First-principles data

DFT (r2SCAN) gives cubic Pd6InO8 (Fm-3m, no. 225) (remark: metallic, and in good metals electrons carry most of the heat) a K/G of 4.33, a speed of longitudinal sound waves of 5.59 km s⁻¹, a shear wave velocity of 2.35 km s⁻¹, a Debye sound velocity vD of 2.66 km s⁻¹, a Debye temperature of 325 K and a minimum lattice thermal conductivity of 0.97 W m-1 K-1.